According to r2SCAN0, γ'-MoC (P63/mmc) has a bulk modulus B_0 of 387 GPa.